Simulation summary

HCOO adsorbed on Ru(0001) precovered with hexafluoroacetylacetonate at 1.3 per nm², 1.59 nm² cell, hfac: hexafluoroacetylacetonate by r2SCAN+rVV10//rev-vdW-DF2 (remark: the same calculation in rev-vdW-DF2 missed its lab check on clean surfaces) -> formation energy relative to H2O(g), CH4(g) and H2(g) 0.56 eV
Al3Ni2 (P-3m1), F bound to the Ni vacancy by r2SCAN+rVV10 on rescaled r2SCAN geometries (remark: not checked against measurements) -> log10 of the vacancy-to-host-atom ratio at which half of the fluorine is trapped at 100 °C -14.6, log10 of the vacancy-to-host-atom ratio at which half of the fluorine is trapped at 400 °C -8.3, log10 of the vacancy-to-host-atom ratio at which half of the fluorine is trapped at 800 °C -5.4
monoclinic hafnium dioxide (P2_1/c), tin substitutional on hafnium neighboring a tungsten substitutional on hafnium, charge -2, spin 1, about C1 symmetry, nucleus: O with 1 W at 1.99 Å, 1 Hf at 2.04 Å and 1 Sn at 2.28 Å, 1.99 Å from the atom with the most spin by r2SCAN on HSE06 geometries (remark: the sign means little, as η is near 1) -> quadrupolar coupling constant χ of oxygen-17 -2.16 MHz
Zn2SnO4 (P4122) with Al on 6.25% of the Zn sites (1.5×10²¹ cm⁻³), periodic array of neutral dopants, site beside 6 O, at the undoped r2SCAN lattice, site symmetry 2 by r2SCAN meta-GGA (remark: not checked against measurements) -> change in the Fermi level's height above the CBM on including SOC (rigid bands of the undoped host filled with as many electrons) 0.000 eV
formation of CoH(CH2CHCH2)(CH3)(CO)2 from Co(CH2CHCH2)(CO)2 and CH4 by gas-phase oxidative addition by ωB97M-V//ωB97X-D3(BJ) (remark: this method missed its lab check on activation energies) -> 298 K activation enthalpy for the singlet channel measured from the separated-reactant asymptote 120.2 kJ mol⁻¹
Zn4SeS3 (P-43m), interstitial Mo, an ordered alloy by r2SCAN with HSE06 band edges (remark: a lower state may be missing; such peaks were too low in GaN) -> free-to-bound emission peak (radiative hole capture, initial q = +1) 1.27 eV
CdF2 (111), ligand transfer F* + TiCl4 → Cl* + TiFCl3, which hands Cl to a top Cd atom (originally bonded to 7 F), surface unit cell of 1.50 nm² by transition-state theory on HSE06-D3(BJ)//r2SCAN+rVV10 (remark: r2SCAN+rVV10 missed its lab check on barriers; a higher saddle may lie on the way; the products lie above the transition state) -> log10 of the first-order rate constant in s⁻¹ for reaction of the adsorbed reactant at 150 °C 5.5, log10 of the first-order rate constant in s⁻¹ for reaction of the adsorbed reactant at 250 °C 7.0, log10 of the first-order rate constant in s⁻¹ for reaction of the adsorbed reactant at 350 °C 8.0
one F atom replacing one O atom in amorphous In-Zn oxide (In:Zn atomic ratio 5:1), O site, first-shell In at 2.08, 2.13, 2.17 and 2.27 Å in the undefected cell by r2SCAN meta-GGA (remark: a learned potential made the glass; not checked against measurements; one site in one model; includes a lasting rearrangement of the glass) -> Fermi level, counted upwards from the conduction band minimum, at which the ion takes two electrons and parts into a neutral O vacancy and a distant ion (charge +1) 1.07 eV
amorphous Al2O3 with 7.2 F per nm², surface Al atom (bonded to F and 2 O, and to C of the adsorbate; 1.1 Å below the adsorbate-free surface's top heavy atom) beside reacted CF2 (split into CF (on Al and O) and F (on Al)), coverage 0.90 per nm² by PBEsol ΔSCF on r2SCAN+rVV10 geometries (remark: its lab check passed, but had no case like this; one small patch, and a learned potential made the glass; the surface is metastable, as it has a lower form; its calibration, in a metal, may not carry over; other products may be lower) -> Al 2p3/2 BE (vs. E_vac of the adsorbate-free surface, one-point calibration to experiment) 80.33 eV
zinc-blende GaP (F-43m), N on P's site next to a vacancy of P, charge 0, spin 1/2, about C1 symmetry, nucleus: P with 4 Ga at 2.35 to 2.38 Å, 6.16 Å from the atom with the most spin by r2SCAN on HSE06 geometries (remark: this charge is never the stable one; the isotropic part lacks core polarization) -> isotropic hfcc a(³¹P) 70.1 MHz, axial hyperfine parameter b of phosphorus-31 (with A∥ = a + 2b) 7.80 MHz
hydroxylated β-Ga2O3(010) (5.8 terminal OH/nm², 5.8 bridging OH/nm²), surface O atom (bonded to 2 Ga, and to Ga of the adsorbate; 1.8 Å below the adsorbate-free surface's top heavy atom) beside the adsorbed product of the step O-GaMe2* + N2O → O-GaMe(OMe)* + N2 (earlier: GaMe3 binds at O-H and loses Me as CH4), at a coverage of 0.73/nm² by PBEsol ΔSCF on r2SCAN+rVV10 geometries (remark: its lab check passed, but had no case like this; the product may have lower forms) -> O 1s BE (vs. E_vac of the adsorbate-free surface, one-point calibration to experiment) 536.26 eV, O 1s BE shift from the substrate signal 0.49 eV
HfAl2O5 with an amorphous structure, one H2 molecule, at one cell's bottleneck, in a ring of 3 Al, 2 Hf and 5 O atoms, centred 1.59 Å from the nearest atom of the undisturbed glass, closest contact H to O 1.93 Å by r2SCAN+rVV10 (remark: not checked against measurements; a learned potential made the glass; bonds of the glass change; for the intact gas, which may also react with the glass) -> permeation energy barrier ΔE_perm (top of the easiest pathway through the glass, with the free gas as zero) 1.90 eV, ETS − E_min for diffusion (TS: highest point of the easiest path through the glass, min: lowest-energy site) 1.56 eV, zero-point vibrational energy correction to the permeation barrier height 0.19 eV
wurtzite GaN with Mg on 16.7% of the cation sites and Hf on 16.7% of the cation sites, (0001) film at -2% biaxial strain, one quasi-random Ga32Mg8Hf8N48 cell, uniform polarization reversal through the layered hexagonal structure by r2SCAN meta-GGA (remark: the same calculation in r2SCAN+rVV10 missed its lab check; real films switch at far lower fields) -> Ec (intrinsic, max. path slope, forward) 35.6 MV/cm, Ec,int from the path's maximum slope, backward direction 35.9 MV/cm
bare m-ZrO2(-111) surface, surface Zr atom (bonded to 6 O, and to C of the adsorbate; 0.9 Å below the adsorbate-free surface's top heavy atom) beside intact adsorbed AlMe2Cl, at a coverage of 0.75/nm² by HSE06 ΔSCF on r2SCAN+rVV10 geometries (remark: its lab check passed, but had no case like this; its calibration, in a metal, may not carry over; less sure for a transition metal in a compound) -> Zr 3d5/2 BE (vs. E_vac of the adsorbate-free surface, one-point calibration to experiment) 186.95 eV
O-atom transfer Rh(CH2CHCH2)(CO)2(g) + N2O(g) → RhO(CH2CHCH2)(CO)2(g) + N2(g) by ωB97X-D3(BJ) -> Rh Hirshfeld charge (first reactant) 0.16 e, length of the nitrogen–oxygen bond that reacts in the second reactant 1.18 Å, second-reactant Mayer bond order for the N–O bond that undergoes reaction 1.74, N Hirshfeld charge (reaction site, second reactant) 0.22 e
the gas-phase dissociative ionization e⁻ + PMe2(NEtMe) → PMe2 + NEtMe⁺ (rearranged) + 2 e⁻ by r2SCAN-D4//ωB97X-D3(BJ) (remark: not checked against measurements) -> thermochemical onset at 0 K 7.95 eV
4H-silicon carbide, fluorine substitutional on carbon neighboring a titanium substitutional on silicon, 4H polytype, charge 0, spin 1/2, on the hexagonal site of Si and the quasi-cubic site of C, about Cs symmetry, nucleus: Si with 4 C at 1.88 to 1.90 Å, 5.21 Å from the atom with the most spin, mean of 2 alike by r2SCAN on HSE06 geometries (remark: the isotropic part lacks core polarization) -> A_iso(²⁹Si) -21.6 MHz, anisotropic ²⁹Si hyperfine constant b (A∥ = a + 2b) -1.64 MHz
H-free a-SiO_xC_y with 9 at.% C (cell composition Si42C10O64), reaction Si-C + HBr → Si-Br + H-C of one molecule with one Si-C bond, for cleavage of one typical Si–C bond of length 1.85 Å, Si center bound to 3 O and 1 C, departing C bound to 4 Si, angles at C of 106°, 114° and 122° to the bond by PBE0-D3(BJ) on r2SCAN+rVV10 geometries (remark: not checked against measurements; the glass is a bond-switching model) -> energy of the unreacted molecule adjacent to the bond vs. the isolated molecule and guest-free glass -0.48 eV
MoI3 on Si-terminated Mo3Si(110) with 17.7 preadsorbed Si atoms per nm², 1.35 nm² surface supercell by RPBE//rev-vdW-DF2 (remark: the same calculation in rev-vdW-DF2 missed its lab check on clean surfaces; the surface itself rearranges; the search may have missed a lower arrangement of the layer) -> ΔE_ads (negative for stable adsorption) -3.19 eV, E_ads − E_ads(clean surface), positive if weaker 0.12 eV
amorphous In-Ga oxide (In:Ga = 3:1), O atom (bonded to 3 In and 1 Ga; 2.64 Å from the defect) at two interstitial H from a split H2 (charge 0; as one H on metal and a hydroxyl; the metals nearest to either H are In at 1.9 Å, In at 2.4 Å, Ga at 2.4 Å, In at 2.5 Å and In at 2.9 Å) by HSE06 on r2SCAN geometries (remark: such values missed their lab check; a learned potential made the glass) -> ¹⁷O NMR quadrupolar coupling parameter C_Q -2.81 MHz
non-crystalline In–Ga–Zn oxide with [In]:[Ga]:[Zn] = 1:3:2, O atom (bonded to 2 Ga and 1 Zn; 2.69 Å from the defect) at an O vacancy holding one H (charge +1; as H on metal; the missing O was bonded to 2 Ga and 2 Zn; nearest metals Zn at 1.7 Å, Ga at 1.9 Å, Ga at 2.3 Å, Zn at 2.4 Å and Ga at 3.4 Å) by HSE06 on r2SCAN geometries (remark: such values missed their lab check; a learned potential made the glass) -> ¹⁷O NMR quadrupolar coupling parameter C_Q 4.46 MHz
HF2⁻-mediated Si–O bond scission in the SiO2 model cluster Si(OH)2F-OSi(OH)3 in water, extra explicit waters: 4, etchant: 1 M, mechanism: associative by PBE0-D3(BJ)/SMD//B3LYP-D4 (remark: this method missed its lab check; the vibrations don't confirm a saddle) -> ΔG(TS2, Si–O cleavage + H transfer) vs. separated reactants at 25 °C 29.9 kJ mol⁻¹
chlorine-terminated Si(001)-2×1 surface, reaction P(SiH3)3(g) + Cl* → P(SiH3)2* + SiH3Cl(g) (exchange with a surface group; the two bonds swap partners) at a surface Si atom, 2.36 nm² surface cell by HSE06-D3(BJ)//r2SCAN+rVV10 with a CCSD(T) cluster correction (remark: not checked against measurements) -> initial-state adsorption energy ΔE_ads (negative if energetically favourable) -0.41 eV, final-state energy with the by-product desorbed, referenced to the isolated reactants -0.18 eV, reaction energy ΔEr before product desorption, referenced to the separated reactants 0.07 eV
amorphous oxide of In and Zn in the atomic ratio 2:1, O atom (neighbours In at 2.04 Å (which has 6 O), In at 2.05 Å (5 O), In at 2.11 Å (5 O)), non-defective cell, melt-quench realization 8, spectrum broadened by 1 eV, photon energies calibrated using the experimental ZnO peak by r2SCAN with half a core hole (remark: such values missed their lab check; a learned potential made the glass) -> O K-edge onset energy (σ = 0.25 Mb) 531.42 eV, O K-edge XAS centroid (528–548 eV) 538.47 eV, oxygen K-edge absorption peak energy (1st of 2 peaks) 533.0 eV, photon energy of O K-edge absorption peak 2 of 2 536.5 eV
cubic calcium fluoride, sodium substitutional on calcium neighboring interstitial hydrogen, charge 0, atom: Na with 1 H at 2.18 Å and 8 F at 2.20 to 2.55 Å, part of the defect by PBEsol ΔSCF on r2SCAN geometries (remark: such values missed their lab check, which had only other elements) -> Na 1s BE shift referenced to the sodium-on-calcium defect with charge -1 0.66 eV
Si2N2O (Cmc21), Bi on Si's site, charge -2, spin 1/2, about C1 symmetry, nucleus: O with 1 Si at 1.60 Å and 1 Bi at 2.08 Å, 2.08 Å from the atom with the most spin by r2SCAN on HSE06 geometries (remark: this charge is never the stable one) -> quadrupolar coupling constant χ of oxygen-17 3.85 MHz, integrated spin magnetization in the atom's Voronoi volume 0.034 electrons
SiGeSeTe monolayer of the SnS structure type whose top side carries Si and Te and whose bottom side carries Ge and Se, energy-minimized from a polar starting model by GGA-PBEsol (remark: not checked against measurements; another form is lower than the polar one) -> E_VBM − E_vac (top side) -3.872 eV, E_CBM − E_vac (top side) -3.622 eV
gaseous SiCl2(OH2), name: aquadichlorosilicon by G0W0@ωB97X-D3(BJ)//ωB97X-D3(BJ) -> binding energy of occupied level 7 counted down from the HOMO, degenerate levels counted once 14.8 eV, binding energy of occupied level 8 counted down from the HOMO, degenerate levels counted once 16.4 eV, binding energy of occupied level 9 counted down from the HOMO, degenerate levels counted once 18.1 eV
stibnite antimony(III) sulfide, oxygen substitutional on sulfur, at the 4c position, 3 × Sb at ⟨d⟩ = 2.63 Å by r2SCAN+rVV10 -> shortest O–Sb bond length, q = -2 2.03 Å, distance of the O atom from the lattice site, charge -2 0.48 Å
vapor-phase protolysis InCp + HI → InI + C5H6 by ωB97M-V//ωB97X-D3(BJ) -> reaction enthalpy ΔHr (298 K) -43.7 kJ mol⁻¹, ΔGr at 1 bar and 100 °C -51.8 kJ mol⁻¹, ΔGr at 1 bar and 200 °C -53.7 kJ mol⁻¹, ΔGr at 1 bar and 300 °C -55.4 kJ mol⁻¹, ΔGr at 1 bar and 400 °C -57.1 kJ mol⁻¹
Mn-doped GaAs (F-43m, 6.9×10²⁰ cm⁻³, 3.12% of Ga sites substituted), periodically repeated neutral impurity with -43m point symmetry, at the pure host's r2SCAN lattice constants, SOC not included by LAK on r2SCAN geometries (remark: the same calculation in HSE06 missed its lab check) -> Burstein–Moss shift of the undoped host at the same hole concentration in the rigid-band approximation 0.415 eV, plasma effective mass of holes (undoped host, rigid bands, same carrier density) 0.426 mₑ, unscreened plasmon energy of the undoped host at matched hole density in the rigid-band approximation (RBA) 1.49 eV
N on O's site near the interface of Al2O3 on Al0.25Ga0.75N(0001), 2.8 Å into the amorphous Al2O3 from interface 1, the Ga face, (0001), of Al0.25Ga0.75N against Al2O3, at a site bonded to 4 Al by HSE06 hybrid DFT (remark: one site in one model; shallow levels aren't counted; includes a wider rearrangement of the stack; a more oxidized form may be more stable; its depth differs with its charge) -> stable defect charge at EF − EV = 0, with EV that of Al0.25Ga0.75N 3 e, q(EF = E_CBM), Al0.25Ga0.75N -1 e